DFT results

formula, case, method, Ru–O internuclear separation for the new bond in the first-listed product [Å], Mayer bond index for the Ru-O bond formed in the first product, Hirshfeld stockholder charge on the first product's ruthenium atom [e], r_H–N (new bond in product 2) [Å], MBO of the newly formed H–N bond in product 2
gas-phase protolysis Ru(Me-amd)2(CO)2 + H2O2 → Ru(Me-amd)(OOH)(CO)2 + HMe-amd, "HMe-amd: N,N'-dimethylacetamidine, Me-amd: N,N'-dimethylacetamidinate", ωB97X-D3(BJ), 2.02, 0.95, 0.42, 1.00, 0.97